Computed values

## *CF3 → *CF2 + *F over Cu(111)
optB88-vdW//rev-vdW-DF2 results
remark: the same calculation in rev-vdW-DF2 missed its lab check
activation energy from the adsorbed reactant: 0.47 eV

## the reaction RuCl3* → RuCl2* + Cl* on Al-terminated RuAl(100)
RPBE//rev-vdW-DF2 results
remark: a bond is so stretched that an adsorbate may be little more than its pieces; the top lies below the separated reactants or products
activation energy from the adsorbed reactant: -0.01 eV

## the reaction TiCl4* → TiCl3* + Cl* on Si-terminated C54-TiSi2(111) precovered with 8.8 Si per nm², 1.36 nm² cell
rev-vdW-DF2 results
remark: this method missed its lab check on clean surfaces' barriers
activation energy from the adsorbed reactant: 0.30 eV
energy of the activated complex relative to the reactant in the gas phase: -0.23 eV
ΔETS relative to the clean surface (gas-phase reference for both): 0.29 eV

## elementary step Al(CH3)Br* → Al(CH3)* + Br* at the Al/Sc-terminated (111) surface of Al3Sc
optB88-vdW//rev-vdW-DF2 results
remark: the same calculation in rev-vdW-DF2 missed its lab check
activation energy from the adsorbed reactant: 0.15 eV

## transformation of surface-bound Ti(NH)I2 into surface-bound Ti(HI)NI on the nitrogen/titanium-terminated (100) face of TiN
optB88-vdW//rev-vdW-DF2 results
remark: the same calculation in rev-vdW-DF2 missed its lab check
activation energy from the adsorbed reactant: 2.84 eV

## C2H5* → C2H4* + H* on the Si-terminated Mo3Si(110) surface
r2SCAN+rVV10//rev-vdW-DF2 results
remark: the same calculation in rev-vdW-DF2 missed its lab check
activation energy from the adsorbed reactant: 1.23 eV

## the reaction CCHCHC(C)C* → CCHCHCC* + C* on Ru(0001)
optB88-vdW//rev-vdW-DF2 results
remark: the same calculation in rev-vdW-DF2 missed its lab check
activation energy from the adsorbed reactant: 0.90 eV

## the reaction RhF4* → RhF3* + F* on Rh(111)
RPBE//rev-vdW-DF2 results
activation energy from the adsorbed reactant: 0.45 eV

## the reaction SiH2N(C(CH3)(NCH(CH3)2))(CH(CH3)2)* → iPr-amd* + SiH2* on Ni-terminated δ-Ni2Si(100) (axes b < a < c), iPr-amd: N,N'-diisopropylacetamidinate
RPBE//rev-vdW-DF2 results
activation energy from the adsorbed reactant: 0.51 eV

## elementary step C2H6* → 2CH3* on IrAl(110) (Al/Ir-terminated)
r2SCAN+rVV10//rev-vdW-DF2 results
remark: the same calculation in rev-vdW-DF2 missed its lab check
activation energy from the adsorbed reactant: 2.89 eV
energy of the activated complex relative to the reactant in the gas phase: 2.63 eV

## conversion of the ring species cyclo[C(CCH3)CHCHCHCH]* to cyclo[C(CCH3)CCHCHCH]* with release of H* onto Al/Ni-terminated NiAl(110)
rev-vdW-DF2 results
remark: this method missed its lab check
activation energy from the adsorbed reactant: 0.54 eV

## elementary step AlH(CH3)* → Al(CH3)* + H* at the Al/Co-terminated (110) surface of CoAl
optB88-vdW//rev-vdW-DF2 results
remark: the same calculation in rev-vdW-DF2 missed its lab check
activation energy from the adsorbed reactant: 0.03 eV

## SiHCH2CHCH2(ads) → SiCH2CHCH2(ads) + H(ads) on Si-terminated RhSi(011) (MnP type, axes b < a < c)
rev-vdW-DF2 results
remark: this method missed its lab check; the saddle has no imaginary mode on a rigid slab
activation energy from the adsorbed reactant: 0.46 eV

## reaction MoHCp2* → MoH(Cp)* + (Cp)* on Si-terminated tetragonal MoSi2(112)
rev-vdW-DF2 results
remark: this method missed its lab check
activation energy from the adsorbed reactant: 0.94 eV

## Al(CH3CH(CH2)CH3)F* → AlF* + CH3CH(CH2)CH3* on the Al-terminated γ-TiAl(110) surface
optB88-vdW//rev-vdW-DF2 results
remark: the same calculation in rev-vdW-DF2 missed its lab check; the top lies below the separated reactants or products
activation energy from the adsorbed reactant: 0.53 eV

## the reaction Mo(CH3NCH2)(N(CH3)2)3* → Mo(N(CH3)2)3* + CH3NCH2* on Mo(110)
rev-vdW-DF2 results
remark: this method missed its lab check
activation energy from the adsorbed reactant: 0.43 eV

## the reaction MoH(NH3)Cp2* → MoH(NH2)Cp2* + H* on Mo/N-terminated β-Mo2N(001)
optB88-vdW//rev-vdW-DF2 results
remark: the same calculation in rev-vdW-DF2 missed its lab check
activation energy from the adsorbed reactant: 1.14 eV

## elementary step AlCl2I* → AlClI* + Cl* at the Al/Rh-terminated (110) surface of RhAl
RPBE//rev-vdW-DF2 results
remark: a pose with a barely broken bond is lower; the saddle has no imaginary mode on a rigid slab
activation energy from the adsorbed reactant: 0.06 eV

## the reaction CH3CH(CH3)N* → CH3C(CH3)N* + H* on Si-terminated NiSi2(111)
r2SCAN+rVV10//rev-vdW-DF2 results
remark: the same calculation in rev-vdW-DF2 missed its lab check
activation energy from the adsorbed reactant: 0.45 eV

## the reaction HCN* → CN* + H* on Si-terminated TiSi(210) (axes b < c < a)
rev-vdW-DF2 results
remark: this method missed its lab check
activation energy from the adsorbed reactant: 1.00 eV
energy of the activated complex relative to the reactant in the gas phase: -0.82 eV

## the reaction cyclo[CH(SiCl3)CHCHCHCH]* → cyclo[CH(SiCl2)CHCHCHCH]* + Cl* on Ni/Si-terminated NiSi(010) (axes b < a < c)
r2SCAN+rVV10//rev-vdW-DF2 results
remark: the same calculation in rev-vdW-DF2 missed its lab check
activation energy from the adsorbed reactant: 1.52 eV
energy of the activated complex relative to the reactant in the gas phase: -1.17 eV

## *CHNCH → *CHNC + *H over Ir(111)
optB88-vdW//rev-vdW-DF2 results
remark: the same calculation in rev-vdW-DF2 missed its lab check
activation energy from the adsorbed reactant: 0.73 eV

## SiCl2F* → SiClF* + Cl* on the Si-terminated tetragonal WSi2(112) surface
RPBE//rev-vdW-DF2 results
remark: the saddle has no imaginary mode on a rigid slab; the surface itself rearranges
activation energy from the adsorbed reactant: 0.47 eV

## elementary step CH2NH2* → CH2NH* + H* on the Ru/Si-terminated (110) surface of RuSi in the CsCl structure type
optB88-vdW//rev-vdW-DF2 results
remark: the same calculation in rev-vdW-DF2 missed its lab check
activation energy from the adsorbed reactant: 1.26 eV

## TaN(10-11) surface reaction CHNH* → CNH* + H* (ε phase, N-terminated slab)
r2SCAN+rVV10//rev-vdW-DF2 results
remark: the same calculation in rev-vdW-DF2 missed its lab check
activation energy from the adsorbed reactant: 1.72 eV

## reaction Cu(acac)2* → Cu(acac)* + acac* on Al-terminated θ-CuAl2(001), acac: acetylacetonate
r2SCAN+rVV10//rev-vdW-DF2 results
remark: the same calculation in rev-vdW-DF2 missed its lab check; a bond is so stretched that an adsorbate may be little more than its pieces; the saddle has no imaginary mode on a rigid slab; the surface itself rearranges; it probably has a faster way to split
activation energy from the adsorbed reactant: 0.31 eV

## MoH2* → MoH* + H* on the Si-terminated Mo5Si3(110) surface
rev-vdW-DF2 results
remark: this method missed its lab check
activation energy from the adsorbed reactant: 0.05 eV